Simulation summary

With r2SCAN, we obtain for As at the coincidence interface of Cu(111) with bcc Ta(110) (area per solute 0.78 nm², surface cell ratio 14:10, relative rotation 10.2°, residual Ta strain 3.1% / -2.7%) (remark: this method missed its lab check; an idealized interface, with no sites tried inside the Ta; the conductor would break within itself first) a change in Griffith work of interfacial separation per solute atom (Rice-Wang, negative if embrittling), solute on the copper fracture surface of -0.64 eV and a segregation-induced change in ideal work of fracture per unit area, solute ending up on the Cu fracture surface of -0.13 J m⁻².
Calculations on Zn-site Al next to Zn-site Cu (AlZn–CuZn) in wurtzite OZn (charge +1, spin 1/2, about Cs symmetry, nucleus: Zn with 4 O at 1.97 to 1.99 Å, 3.18 Å from the atom with the most spin, mean of 2 alike) with r2SCAN on HSE06 geometries (remark: the isotropic part lacks core polarization) yield an isotropic part of the zinc-67 hyperfine coupling of -2.56 MHz and an axial component (A∥ − A_iso)/2 of the ⁶⁷Zn hyperfine tensor of -0.35 MHz.
Calculations on a bilayer of GaSe-type Ga2SSe (S-Ga-Ga-Se from the bottom) on H-MoTe2 in AbA CaaC stacking (site order bottom to top, uppercase = anion, coherently strained layers) with r2SCAN+rVV10 (remark: not checked against measurements) yield an energy relative to AbA BccB stacking of 9.87 meV per unit cell, an interlayer separation measured between the facing planes of atoms of 3.432 Å, an electrostatic potential offset between vacuum plateaus (top minus bottom) of 276.1 mV, an interlayer C-mode frequency (rigid-layer approximation) of 12.6 cm^-1, an ω_LBM (rigid layers) of 24.6 cm^-1 and an electron transfer from the bottom layer to the top layer of -1.24 ×10¹² cm⁻².
Calculations on the ligand transfer F* + BCl3 → Cl* + BFCl2, which hands Cl to a top La atom (originally bonded to 9 F) on (0001)-oriented LaF₃ surface (1.33 nm^2 surface supercell) with rev-vdW-DF2//r2SCAN+rVV10 (remark: not checked against measurements) yield an energy of the deepest well located, relative to the separated reactants of -1.75 eV and a ΔE from the most strongly bound state found to the isolated products of 1.10 eV.
Calculations on aqueous [Mg(C4H3O6)(H2O)4]⁻ (octahedral, singlet, ligand bound by 1 alcohol O and 1 alcohol OH, protonated at coordinated alcohol O; ligand, in any protonation state: L-tartrate) with ωB97M-V/SMD//B3LYP-D4 with no outer waters yield an intrinsic atomic orbital (IAO) charge of the Mg atom of 1.64 e, a ligand IAO charge, L-tartrate of -2.62 e, an average intrinsic atomic orbital (IAO) charge per coordinated water molecule of -0.01 e and a q_IAO(most positive H) of 0.432 e.
Calculations on the reaction N-MoF5* + N2H4 → N-MoF4(NHNH2)* + HF (co-reactant's ligand exchange; following N-H* + MoF6 → N-MoF5* + HF; the grafted Mo is bonded to one N of the surface; one surface proton has also moved) on β-Si₃N₄(0001) terminated with 6.0 NH₂ and 6.0 NH groups per nm² (periodic surface cell, 1.50 nm²) with HSE06-D3(BJ)//r2SCAN+rVV10 (remark: r2SCAN+rVV10 missed its lab check on barriers; a higher saddle may lie on the way; the saddle covers only a later part of the step; the saddle covers only part of the step) yield a barrier for the back reaction of the adsorbed products of 0.53 eV.
With HSE06 on r2SCAN geometries, we obtain for an O atom (bonded to 1 In, 1 Ga and 1 Zn; 2.76 Å from the defect) at an O vacancy with one H 3.6 Å away (charge -1; as H on metal; the missing O was bonded to 2 In and 1 Ga; the metals nearest to the vacant site are Zn at 1.5 Å, In at 1.9 Å, Zn at 2.1 Å, Zn at 2.6 Å and Ga at 3.0 Å) in amorphous InGaZnO4 (cooled at 270 K/ps) (remark: such values missed their lab check; a learned potential made the glass; metals trap two of the electrons, and in HSE06 such forms are almost never as stable as charge +1; includes a lasting rearrangement of the glass) a ¹⁷O C_Q of 6.37 MHz.
Calculations on an O atom (bonded to 3 In and 1 Zn; 3.04 Å from the defect) at interstitial H (charge -1; as H on metal; nearest metals Zn at 1.7 Å, In at 2.0 Å, Zn at 2.5 Å, In at 3.1 Å and In at 3.3 Å) in amorphous In-Zn oxide (In:Zn = 2:1) with HSE06 on r2SCAN geometries (remark: such values missed their lab check; a learned potential made the glass; usually not the lowest form at this charge; includes a lasting rearrangement of the glass) yield a ¹⁷O C_Q of 1.73 MHz.
With r2SCAN+rVV10, we obtain for CO adsorbed on diamond(111), with one H on each top C atom (coverage 1.14 per nm², intact) a shortest nonbonded C···H distance between adsorbate C and surface H of 2.82 Å and a maximum change in C–O bond length upon adsorption of 0.000 Å.
With B3LYP-D4/C-PCM with 12 explicit outer waters, we obtain for [Cd(C₅H₇O₂)(OH)(H₂O)₃](aq) (octahedral, singlet, ligand bound by 2 carbonyl O; ligand, in any protonation state: acetylacetonate) an average of the Cd–O(C=O) bond lengths of 2.303 Å, a mean Cd–OH bond distance of 2.189 Å, an average Cd–Ow bond distance of 2.430 Å, a number of hydrogen bonds donated to outer-sphere water molecules of 7 and a number of H-bonds accepted from outer-shell waters of 6.
Calculations on a surface O atom (bonded to 3 In, and to C of the adsorbate; 0.2 Å above the adsorbate-free surface's top heavy atom) beside intact adsorbed hexafluoroacetylacetone (enol) on bare bixbyite In2O3(111) (coverage 0.56 per nm²) with r2SCAN on r2SCAN+rVV10 geometries yield a Bader effective charge of oxygen in the ground state of -1.23 e and an atoms-in-molecules (AIM) charge on O with the core vacancy present and its charge counted of -0.75 e.
Calculations on a gain peak (mostly the O-H stretch of hydrogen-bonded OH bonded to Ge) in the infrared difference spectrum (after less before, reacting groups only, field normal to the surface, 20 cm-1 line width) of the step Ge-O-H* + Hf(NMe2)4 → Ge-O-Hf(NMe2)3* + HNMe2 (earlier: GeCl4 binds at O-H and loses Cl as HCl, then H2O replaces the grafted group's Cl with OH, releasing HCl (three times)) on (101) surface of α-cristobalite SiO₂ with 4.9 Q³ silanols/nm² (supercell cross-section 1.6 nm²) with r2SCAN+rVV10 (remark: such values missed their lab check in r2SCAN+rVV10; the product may have lower forms) yield a wave number (harmonic) of 3407 cm^-1.
Calculations on Al(CH₃)₂Cl₂(a) → Al(CH₃)₂Cl(a) + Cl(a) on RuAl(110)-Al/Ru with rev-vdW-DF2 (remark: this method missed its lab check; a bond is so stretched that an adsorbate may be little more than its pieces; no saddle was found on the path; further bonds break past the saddle; the top lies below the separated reactants or products) yield a forward barrier on the proposed reaction coordinate, measured from the adsorbed reactant of -0.03 eV.
With r2SCAN+rVV10//rev-vdW-DF2, we obtain for H loss from Si₂H₆* to give SiH₃SiH₂* and H* on the Si-terminated (101̄2) facet of NbSi₂ already carrying 5.2 I adatoms per nm² (cell cross-section 1.53 nm^2) (remark: the same calculation in rev-vdW-DF2 missed its lab check on clean surfaces' barriers; the layer rearranges into a higher form than its reference, and a lower one may exist; any barrier to entering the layer is left out; no saddle, as the path falls straight to the products; the top lies below the separated reactants or products) a barrier along the proposed path, relative to the gas-phase reactant of -0.47 eV.
Calculations on interstitial Ir in zinc-blende GaAs (F-43m) (charge +2, spin 1/2, about Cs symmetry, nucleus: As with 4 Ga at 2.45 to 2.46 Å, 6.16 Å from the atom with the most spin, mean of 2 alike) with DD-PBE0 on HSE06 geometries yield a quadrupole coupling constant e²qQ/h of ⁷⁵As of 13.8 MHz and an integrated spin magnetization in the atom's Voronoi volume of 0.018 electrons.
Calculations on a Ga atom (bonded to 1 O at 2.08 Å and 2 As at 2.62 to 2.66 Å; 0.0 Å from the defect's centre; 0.1 Å into the GaAs from the interface) at a Ga dangling bond (backed by two As and one O) (charge -1; 0.1 Å into the GaAs from the interface) in a stack of Al₂O₃/Ga-terminated GaAs(001) with PBEsol ΔSCF on HSE06 geometries (remark: atoms' shifts narrowly missed their lab check; one small model of the interface) yield a Ga 2p core-level shift (CLS) referenced to the same atom in the defect-free cell of -0.92 eV, a ΔEB^initial(Ga 2p) vs. the same atom without the defect of -0.98 eV and a core-hole screening contribution to the Ga 2p shift with respect to the same atom in the absence of the defect of 0.06 eV.